Simulation summary

trigonal Hf3GeSn2 (P3m1, #156) | MVS | D(E) averaged from about 0.2 eV below to about 0.2 eV above EF 0.556 states/eV per atom
trigonal Zr3S2Se4 (P-3m1, #164), +1% equibiaxial strain in (0001) | r2SCAN+D3(BJ) | cell volume per atom 25.0 Å3/atom
cubic VRuFe4 intermetallic (F-43m, #216), at the lattice parameters of TaRuFe4 | AM05 (remark: doubtful) | magnetization M 1.26 μB/atom
MgSc2C2 (P-3m1) | DFT-PBEsol | computed bandgap energy 0.00 eV
BaPtSO6 (P312) | DFT-r2SCAN | ΔHf -1.43 eV per atom
monoclinic SiMoO5 (C2/c, #15) | DFT-r2SCAN | orientationally averaged effective hole mass (harmonic average) 3.577 mₑ | frequency of the highest optical mode at Γ in the computed cell 1071 1/cm
Sc2GaC MAX phase | DFT-PBEsol | ΔHf -0.57 eV per atom
orthorhombic MgLaNO (Pmc2_1, #26) | DFT-PBEsol (remark: doubtful) | low-frequency dielectric constant 16.0